compound, space group, case, expt., theory, calculated E_gap [eV]
tetragonal Sn2InAu, P4/mmm, "(110) slab, 4.8 Å thick film", -, GGA-PBE, 0.00
cubic Sb, Im-3m, -, Sb (amorphous): band gap = 0.1 eV, PBE+D3, 0.00
triclinic Zn2Cd5Mg3S6Se4, P1, -, -, r²SCAN, 1.83
trigonal NbVN2, P3m1, -, -, GGA-PBE, 0.00
Rh3Ni2, C2/m, "(100) surface, 7.5 Å film", -, GGA-PBE, 0.00
cubic AlSb, -, "(110) slab, 11.0 Å thick film", "bulk AlSb (zincblende, F-43m): band gap = 1.6 eV (0 K)", MS2, 0.82
monoclinic BiSbSeTe2, Pm, "2D form, 2-layer stack", -, HSE06@PBE, 0.67
monoclinic W2S3Se, Pm, -, -, HSE06@PBE, 1.28
orthorhombic Hf3ZrO8, Cmmm, "(010) slab, 10.4 Å thick film", -, HSE06@PBE, 4.63
monoclinic Sn2Sb2SeTe4, Cm, "(010) slab, 9.1 Å thick film", -, GGA-PBE, 0.00
Ga4In7AlTe2Se10, -, 2D form, -, HSE, 2.36
ZrO2, P42/nmc, "(100) surface, 9.1 Å film", "bulk ZrO2 (tetragonal, P42/nmc): band gap = 5.8 eV", LDA, 2.81